First-principles data

At the r2SCAN level, CuMg30AlO32 [P4/mmm] shows a one-dimensional r.m.s. amplitude of vibration of copper atoms at 298 K of 0.101 Å, a one-dimensional r.m.s. amplitude of vibration of magnesium atoms at 298 K of 0.063 Å, a one-dimensional r.m.s. amplitude of vibration of aluminum atoms at 298 K of 0.060 Å and a one-dimensional r.m.s. amplitude of vibration of oxygen atoms at 298 K of 0.063 Å.
According to r2SCAN, calcium diazenide [I4/mmm, #139] has a one-dimensional r.m.s. amplitude of vibration of calcium atoms at 298 K of 0.095 Å and a one-dimensional r.m.s. amplitude of vibration of nitrogen atoms at 298 K of 0.105 Å.
According to r2SCAN, monoclinic bismuth titanate has a one-dimensional r.m.s. amplitude of vibration of bismuth atoms at 298 K of 0.094 Å, a one-dimensional r.m.s. amplitude of vibration of titanium atoms at 298 K of 0.074 Å and a one-dimensional r.m.s. amplitude of vibration of oxygen atoms at 298 K of 0.096 Å.
According to r2SCAN+rVV10, BaPb2(CO3)2F2 [R-3m] has a one-dimensional r.m.s. amplitude of vibration of barium atoms at 298 K of 0.123 Å, a one-dimensional r.m.s. amplitude of vibration of lead atoms at 298 K of 0.097 Å, a one-dimensional r.m.s. amplitude of vibration of carbon atoms at 298 K of 0.094 Å, a one-dimensional r.m.s. amplitude of vibration of oxygen atoms at 298 K of 0.113 Å and a one-dimensional r.m.s. amplitude of vibration of fluorine atoms at 298 K of 0.150 Å.
According to r2SCAN, lutetium carbodiimide [R-3c, #167] has a one-dimensional r.m.s. amplitude of vibration of lutetium atoms at 298 K of 0.086 Å, a one-dimensional r.m.s. amplitude of vibration of carbon atoms at 298 K of 0.099 Å and a one-dimensional r.m.s. amplitude of vibration of nitrogen atoms at 298 K of 0.115 Å.
At the r2SCAN level, sodium hexathiohypodiphosphate [C2/m, #12] shows a one-dimensional r.m.s. amplitude of vibration of sodium atoms at 298 K of 0.153 Å, a one-dimensional r.m.s. amplitude of vibration of phosphorus atoms at 298 K of 0.104 Å and a one-dimensional r.m.s. amplitude of vibration of sulfur atoms at 298 K of 0.128 Å.
According to r2SCAN, KO2Pr [R-3m, #166] has a one-dimensional r.m.s. amplitude of vibration of potassium atoms at 298 K of 0.118 Å, a one-dimensional r.m.s. amplitude of vibration of praseodymium atoms at 298 K of 0.074 Å and a one-dimensional r.m.s. amplitude of vibration of oxygen atoms at 298 K of 0.088 Å.
According to r2SCAN, ZrSi2O6 [C2/c] has a one-dimensional r.m.s. amplitude of vibration of zirconium atoms at 298 K of 0.065 Å, a one-dimensional r.m.s. amplitude of vibration of silicon atoms at 298 K of 0.070 Å and a one-dimensional r.m.s. amplitude of vibration of oxygen atoms at 298 K of 0.091 Å.
According to r2SCAN+U, F4LiMn [P21/c, #14] has a one-dimensional r.m.s. amplitude of vibration of lithium atoms at 298 K of 0.135 Å, a one-dimensional r.m.s. amplitude of vibration of manganese atoms at 298 K of 0.081 Å and a one-dimensional r.m.s. amplitude of vibration of fluorine atoms at 298 K of 0.110 Å.
According to r2SCAN, Ba2NdAlO5 [P21] has a one-dimensional r.m.s. amplitude of vibration of barium atoms at 298 K of 0.104 Å, a one-dimensional r.m.s. amplitude of vibration of neodymium atoms at 298 K of 0.079 Å, a one-dimensional r.m.s. amplitude of vibration of aluminum atoms at 298 K of 0.074 Å and a one-dimensional r.m.s. amplitude of vibration of oxygen atoms at 298 K of 0.117 Å.
According to r2SCAN, Na8SnP4 [Fd-3m] has a one-dimensional r.m.s. amplitude of vibration of sodium atoms at 298 K of 0.158 Å, a one-dimensional r.m.s. amplitude of vibration of tin atoms at 298 K of 0.105 Å and a one-dimensional r.m.s. amplitude of vibration of phosphorus atoms at 298 K of 0.115 Å.
At the r2SCAN+rVV10 level, Br8K6Mg [Fm-3m, #225] shows a one-dimensional r.m.s. amplitude of vibration of potassium atoms at 298 K of 0.167 Å, a one-dimensional r.m.s. amplitude of vibration of magnesium atoms at 298 K of 0.145 Å and a one-dimensional r.m.s. amplitude of vibration of bromine atoms at 298 K of 0.155 Å.
At the r2SCAN level, CuGaSSe [I212121, #24] shows a one-dimensional r.m.s. amplitude of vibration of copper atoms at 298 K of 0.122 Å, a one-dimensional r.m.s. amplitude of vibration of gallium atoms at 298 K of 0.094 Å, a one-dimensional r.m.s. amplitude of vibration of selenium atoms at 298 K of 0.091 Å and a one-dimensional r.m.s. amplitude of vibration of sulfur atoms at 298 K of 0.092 Å.
According to r2SCAN+rVV10, BeMgTe2 [I-42d, #122] has a one-dimensional r.m.s. amplitude of vibration of magnesium atoms at 298 K of 0.122 Å, a one-dimensional r.m.s. amplitude of vibration of beryllium atoms at 298 K of 0.115 Å and a one-dimensional r.m.s. amplitude of vibration of tellurium atoms at 298 K of 0.103 Å.
At the r2SCAN level, CuNi2Ti [Pmmn, #59] shows a one-dimensional r.m.s. amplitude of vibration of titanium atoms at 298 K of 0.070 Å, a one-dimensional r.m.s. amplitude of vibration of nickel atoms at 298 K of 0.072 Å and a one-dimensional r.m.s. amplitude of vibration of copper atoms at 298 K of 0.072 Å.
At the r2SCAN+rVV10 level, Mg2TeS [R3m] shows a one-dimensional r.m.s. amplitude of vibration of magnesium atoms at 298 K of 0.128 Å, a one-dimensional r.m.s. amplitude of vibration of tellurium atoms at 298 K of 0.124 Å and a one-dimensional r.m.s. amplitude of vibration of sulfur atoms at 298 K of 0.115 Å.